First-principles data

ωB97X-D3(BJ) predicts that the transition state for the gas-phase silylation reaction Al(CH3)2Cl + SiH4 → Al(SiH3)(CH3)Cl + CH4 (singlet path) has a d(Al–C) of the breaking bond of 2.09 Å, a breaking-bond Al-C MBO of 0.68, a d(H–Si) of the breaking bond of 1.90 Å, a breaking-bond H-Si MBO of 0.37, a forming Al–Si bond length of 2.60 Å and a Mayer bond order (MBO) of the Al–Si bond being formed of 0.47.
ωB97X-D3(BJ) predicts that gaseous AlEtCl (name: chloro(ethyl)aluminium) has a central atom–ligand distance d(Al–C) of 1.976 Å, a r(Al-Cl) of 2.122 Å and a bond angle ∠(C–Al–Cl) of 116 °.
ωB97X-D3(BJ) gives the reactant complex of the gas-phase ligand exchange RhCp(CO)2 + AlCl3 → RhCl(CO)2 + AlCpCl2 (singlet) an Al–C distance (bond formed in the reaction) of 3.11 Å and a Mayer bond order (MBO) of the Al–C bond created during the reaction of 0.05.
ωB97X-D3(BJ) gives the post-reaction complex of the ligand exchange AlH(CH3)2 + Al(C2H5)3 → AlH(C2H5)(CH3) + Al(C2H5)2(CH3) in the gas phase (singlet) an Al–C bond length (longer bond formed by the reaction) of 2.13 Å and an Al-C Mayer index, longer of the reaction's new bonds of 0.62.
ωB97X-D3(BJ) gives the reactant complex of the gas-phase ligand exchange Pt(MeCp)(CH3)3 + AlI3 → Pt(MeCp)(CH3)2I + Al(CH3)I2 (singlet) an Al–C distance (bond formed in the reaction) of 4.46 Å and a Mayer bond order (MBO) of the Al–C bond created during the reaction of 0.00.
ωB97X-D3(BJ) gives the product complex of the gas-phase ligand exchange Al(C2H5)3 + SiH2Cl2 → Al(C2H5)2Cl + SiH2ClCH2CH3 (singlet) an Al-C bond length (bond that breaks during the reaction) of 4.12 Å, a Mayer bond order for the aluminum–carbon bond that undergoes cleavage in the reaction of 0.00, a Si-Cl bond length (bond that breaks during the reaction) of 3.50 Å, a Mayer bond order for the silicon–chlorine bond that undergoes cleavage in the reaction of 0.04, an Al–Cl distance (bond formed in the reaction) of 2.15 Å and a Mayer bond order (MBO) of the Al–Cl bond created during the reaction of 1.01.
ωB97X-D3(BJ) predicts that the product complex of the gas-phase ligand exchange Pt(CH3)2(cod) + AlH3 → PtH(CH3)(cod) + AlH2(CH3) (singlet; cod: 1,5-cyclooctadiene) has an Al–C distance (bond formed in the reaction) of 1.95 Å and a Mayer bond order (MBO) of the Al–C bond created during the reaction of 1.11.
ωB97X-D3(BJ) gives gaseous AlEt3⁻ (doublet, anion of: triethylaluminium) (remark: the ion is at best metastable) a central atom–ligand distance d(Al–C) of 2.019 Å and a C–Al–C interatomic angle of 110 °.
ωB97X-D3(BJ) gives gaseous AlMe2(NH2)⁻ (doublet, anion of: amidodimethylaluminium) (remark: more diffuse functions might bind the anion more; the ion is at best metastable) a central atom–ligand distance d(Al–C) of 1.999 Å, a r(Al-N) of 1.848 Å, a C–Al–C interatomic angle of 115 ° and a bond angle ∠(C–Al–N) of 111 °.
ωB97X-D3(BJ) gives gaseous AlMe2(OSiH3) (name: dimethyl(siloxo)aluminium) a central atom–ligand distance d(Al–C) of 1.946 Å, a r(Al-O) of 1.702 Å, a C–Al–C interatomic angle of 125 °, a min ∠C-Al-O of 117 ° and a ∠(C–Al–O)_max of 118 °.
ωB97X-D3(BJ) predicts that the reactant complex of the gas-phase ligand exchange WH2Cp2 + AlCl3 → WH2CpCl + AlCpCl2 (singlet) has an Al–C distance (bond formed in the reaction) of 2.84 Å and a Mayer bond order (MBO) of the Al–C bond created during the reaction of 0.06.
ωB97X-D3(BJ) predicts that gaseous AlPhCl2 (name: dichloro(phenyl)aluminium) has a central atom–ligand distance d(Al–C) of 1.915 Å, a central atom–ligand distance d(Al–Cl) of 2.085 Å, a bond angle ∠(C–Al–Cl) of 121 ° and a Cl–Al–Cl interatomic angle of 118 °.
ωB97X-D3(BJ) gives gaseous Al(nPr)Cl⁺ (singlet, cation of: chloro(propyl)aluminium) a central atom–ligand distance d(Al–C) of 1.911 Å, a r(Al-Cl) of 2.024 Å and a bond angle ∠(C–Al–Cl) of 168 °.
ωB97X-D3(BJ) predicts that gaseous AlMe(NMe2) (name: (dimethylamido)(methyl)aluminium) has a central atom–ligand distance d(Al–C) of 1.972 Å, a r(Al-N) of 1.788 Å and a bond angle ∠(C–Al–N) of 117 °.
PBE0-D3(BJ) gives gaseous AlMe(NH2)2 an Al-C bond length (central atom to ligand) of 1.948 Å, an Al-N bond length (central atom to ligand) of 1.773 Å, an IAO net atomic charge on the central aluminum atom of 1.24 e and an atoms-in-molecules (AIM) charge of the central Al atom of 2.40 e.
ωB97X-D3(BJ) gives gaseous AlMe2(PH3) (name: dimethyl(phosphine)aluminium) a central atom–ligand distance d(Al–C) of 1.976 Å, a r(Al-P) of 2.478 Å, a C–Al–C interatomic angle of 120 ° and a bond angle ∠(C–Al–P) of 103 °.
ωB97X-D3(BJ) gives the prereaction complex for the ligand exchange Ir(CH2CHCH2)(CO)3(g) + AlH3(g) → IrH(CO)3(g) + AlH2(CH2CHCH2)(g) (singlet) an Al–C distance (bond formed in the reaction) of 2.97 Å and a Mayer bond order (MBO) of the Al–C bond created during the reaction of 0.05.
ωB97X-D3(BJ) gives gas-phase ligand exchange between Al(CH3)3 and BH3 to form AlH(CH3)2 and BH2CH3 a r(Al–C) of the reacting bond in the first reactant of 1.96 Å, a Mayer bond order (MBO) of the reactive Al–C bond in the first reactant of 1.05, a q_Hirshfeld(Al) in the first reactant of 0.59 e, a B–H bond length (reacting bond, second reactant) of 1.20 Å, a B-H Mayer BO (reacting bond, reactant 2) of 0.98 and a q_Hirshfeld(B) in reactant 2 of 0.18 e.
ωB97X-D3(BJ) gives the reactant complex of the gas-phase ligand exchange ScCp3 + AlH3 → ScHCp2 + AlH2Cp (singlet) an Al–C distance (bond formed in the reaction) of 2.29 Å and a Mayer bond order (MBO) of the Al–C bond created during the reaction of 0.47.
ωB97X-D3(BJ) predicts that the reactant complex of the gas-phase ligand exchange NiCp2 + Al(CH3)3 → Ni(CH3)Cp + Al(CH3)2Cp (triplet) has an Al–C distance (bond formed in the reaction) of 3.32 Å and a Mayer bond order (MBO) of the Al–C bond created during the reaction of 0.08.
ωB97X-D3(BJ) predicts that the transition state of the gas-phase ligand exchange Ru(dmpd)2 + AlH3 → RuH(dmpd) + AlH2(dmpd) (singlet path, step 1 of 2; dmpd: 2,4-dimethylpentadienyl) has an Al–C distance (bond formed in the reaction) of 2.11 Å and a Mayer bond order (MBO) of the Al–C bond created during the reaction of 0.67.
ωB97X-D3(BJ) gives an intermediate of the gas-phase ligand exchange Al(CH3CH(CH3)O)(CH3)2 + AlCl3 → Al(CH3CH(CH3)O)(CH3)Cl + Al(CH3)Cl2 (singlet, with both the old and the new bonds) an Al–C distance (bond formed in the reaction) of 2.04 Å and a Mayer bond order (MBO) of the Al–C bond created during the reaction of 0.75.
ωB97X-D3(BJ) predicts that an intermediate of the gas-phase ligand exchange Ni(EtCp)2 + AlH3 → NiH(EtCp) + AlH2(EtCp) (triplet, with both the old and the new bonds) has an Al–C distance (bond formed in the reaction) of 2.12 Å and a Mayer bond order (MBO) of the Al–C bond created during the reaction of 0.75.
ωB97X-D3(BJ) predicts that an intermediate of the gas-phase ligand exchange Ir(EtCp)(chd) + AlCl3 → Ir(chd)Cl + Al(EtCp)Cl2 (singlet, with both the old and the new bonds; chd: 1,3-cyclohexadiene) has an Al–C distance (bond formed in the reaction) of 1.98 Å and a Mayer bond order (MBO) of the Al–C bond created during the reaction of 1.04.
ωB97X-D3(BJ) gives gaseous AlMe2(OiPr) (name: isopropoxodimethylaluminium (DMAI)) a central atom–ligand distance d(Al–C) of 1.944 Å, a r(Al-O) of 1.702 Å, a C–Al–C interatomic angle of 125 °, a min ∠C-Al-O of 117 ° and a ∠(C–Al–O)_max of 118 °.
ωB97X-D3(BJ) predicts that the product complex of the gas-phase ligand exchange ScCp3 + AlH3 → ScHCp2 + AlH2Cp (singlet) has an Al–C distance (bond formed in the reaction) of 2.07 Å and a Mayer bond order (MBO) of the Al–C bond created during the reaction of 1.49.
ωB97X-D3(BJ) gives the reactant complex of the gas-phase ligand exchange Ir(EtCp)(chd) + AlCl3 → Ir(chd)Cl + Al(EtCp)Cl2 (singlet; chd: 1,3-cyclohexadiene) an Al–C distance (bond formed in the reaction) of 2.22 Å and a Mayer bond order (MBO) of the Al–C bond created during the reaction of 0.51.
ωB97X-D3(BJ) gives the reactant complex of the gas-phase ligand exchange Ru(dmpd)2 + Al(CH3)3 → Ru(dmpd)(CH3) + Al(dmpd)(CH3)2 (singlet; dmpd: 2,4-dimethylpentadienyl) an Al–C distance (bond formed in the reaction) of 2.64 Å and a Mayer bond order (MBO) of the Al–C bond created during the reaction of 0.16.
ωB97X-D3(BJ) gives the reactant complex of the gas-phase ligand exchange Mo(CH2CHCH2)Cp(CO)2 + AlH3 → MoH(CH2CHCH2)(CO)2 + AlH2Cp (singlet) an Al–C distance (bond formed in the reaction) of 4.00 Å and a Mayer bond order (MBO) of the Al–C bond created during the reaction of 0.00.
ωB97X-D3(BJ) predicts that gaseous AlCp⁺ (doublet, cation of: (cyclopentadienyl)aluminium) has a central atom–ligand distance d(Al–C) of 2.142 Å.
ωB97X-D3(BJ) gives the gas-phase silylation reaction Al(CH3)3 + Si2H6 → Al(SiH3)(CH3)2 + SiH3CH3 a r(Al–C) of the reacting bond in the first reactant of 1.96 Å, a Mayer bond order (MBO) of the reactive Al–C bond in the first reactant of 1.05, a q_Hirshfeld(Al) in the first reactant of 0.59 e, a length of the reacting Si–Si bond in the second reactant of 2.33 Å, a MBO of the reacting Si–Si bond in reactant 2 of 0.95 and a q_Hirshfeld(Si) at the reaction site in reactant 2 of 0.2 e.
PBE0-D3(BJ) gives gaseous AlMeF2 an Al-C bond length (central atom to ligand) of 1.924 Å, an Al-F bond length (central atom to ligand) of 1.644 Å, an IAO net atomic charge on the central aluminum atom of 1.58 e and an atoms-in-molecules (AIM) charge of the central Al atom of 2.46 e.